Simulation summary

With LAK on r²SCAN geometries, we obtain for an O atom (bonded to 4 In; 3.26 Å from the defect) at an O vacancy (charge 0; the missing O was bonded to 4 In; nearest metals In at 2.0 Å, In at 2.1 Å, In at 2.5 Å, In at 2.5 Å and Ga at 3.5 Å) in amorphous InGaZnO4 of low density (5.53 g/cm³) (remark: such values missed their lab check; a learned potential made the glass) a ¹⁷O C_Q of -2.65 MHz.